Calculated properties

With r²SCAN, we obtain for CaBiAsO6 (P312, no. 149) ((11-20) plane strained biaxially by -1%) a lowest ω_opt(Γ) (< 0 if imaginary) of 104.0 cm^-1, an ε∞ (isotropic average) of 3.963 and a n∞ (orientational average) of 1.991.